Simulation summary

amorphous InGaZnO4, O atom (bonded to 2 In, 1 Ga and 1 Zn; 2.40 Å from the defect) at an O vacancy (charge +2; the missing O was bonded to 2 In, 1 Ga and 1 Zn; nearest metals Ga at 2.2 Å, Zn at 2.4 Å, In at 2.4 Å, In at 3.0 Å and Zn at 3.4 Å) / LAK on r2SCAN geometries (remark: such values missed their lab check; a learned potential made the glass) / ¹⁷O NMR quadrupolar coupling parameter C_Q 4.21 MHz